a free-standing (001) film of 6 cation layers cut from tetragonal (P42/nmc) Hf0.5Zr0.5O2, indexed on a 3.6 × 3.6 × 5.2 Å cell, Hf and Zr in alternate planes, with 1 NH3 taken up on each face per 26 Å² cell by r2SCAN+rVV10 (remark: not checked against measurements; the film left that phase as it relaxed, and what it became depends on the search) => slab energy in excess of the bulk crystal and free NH3 at 0 K, divided by the total area of both surfaces 0.703 J m-2, formation energy relative to monoclinic P21/c bulk and gas-phase NH3 at 0 K 281.9 meV per cation, E_ads per NH3 on the clean slab (negative if exothermic) -1.599 eV
atomic Cl adsorbed on Al/Ni-terminated NiAl(110) precovered with 8.5 Cl per nm², slab cell with a surface area of 0.94 nm² by rev-vdW-DF2 (remark: this method missed its lab check on clean surfaces) => E_ads (negative if bound) -2.45 eV, weakening of adsorption relative to the clean surface (positive if weaker) 0.87 eV